Calculated properties

Calculations on Ti₂InN (R3m) with HSEsol yield a theoretical E_g of 0.00 eV. Measurements on Ti2InN (Cr2AlC type, P63/mmc) find a band gap of 0 eV (a metal, no gap).

With evGW0@r2SCAN, we obtain for Ca₃In₃S₃I₂Cl (Cm) a theoretical E_g of 3.15 eV.

With r2SCAN0, we obtain for BeCdSe₂ (Pmc2₁) a theoretical E_g of 3.48 eV.

Calculations on Cu₂InGaS₄ (I-4) (same cell size and shape as Cu₂InGaSe₄) with evGW0@r2SCAN yield a theoretical E_g of 2.21 eV.

With GW (G0W0 from r2SCAN), we obtain for AgHg2GaSe3S (Cm) a theoretical E_g of 0.53 eV.

With vdW-DF-cx, we obtain for Fe₅NiGa₂ (I4/mmm) (biaxially strained by -3% in the (100) plane) a theoretical E_g of 0.00 eV.

With evGW0@r2SCAN, we obtain for h-BN (P63/mmc) (+1.2% uniaxial strain along [1-100]) a theoretical E_g of 6.05 eV. In the lab, unstrained BN (hexagonal, P63/mmc) shows a band gap of 6.4 eV (approximate).

Calculations on FeIr₂Al₃ (P4/mmm) with HISS yield a theoretical E_g of 0.00 eV.

Calculations on orthorhombic HgO (biaxially strained by +2% in the (001) plane) with evGW0@r2SCAN yield a theoretical E_g of 2.86 eV. In the lab, unstrained HgO (Pnma) shows a band gap of 2.2 eV.

Calculations on SbBr3 (P-1) with LDA yield a theoretical E_g of 2.02 eV.

With MS-PBEl, we obtain for Sr₂AlTaO₆ (P4/mmm) a theoretical E_g of 1.21 eV.

Calculations on Ca₂NiCu (Amm2) with HSE06 yield a theoretical E_g of 0.00 eV.

With N12, we obtain for Ga₂BN₂P (Imm2) (under uniaxial strain of -1% in the [001] direction) a theoretical E_g of 1.48 eV.

Calculations on Rb₂YScSe₄ (P2/m) (under uniaxial strain of -1.2% in the [001] direction) with evGW@r2SCAN yield a theoretical E_g of 3.84 eV.

With vdW-DF2, we obtain for wurtzite SiC (under uniaxial strain of -3% in the [0001] direction) a theoretical E_g of 2.79 eV. When unstrained SiC (2H, P63mc) is measured, the band gap is 3.3 eV.

With r2SCAN+rVV10, we obtain for W₄Se₅Te₃ (P3m1) (under uniaxial strain of +1% in the [1-100] direction) a theoretical E_g of 0.49 eV.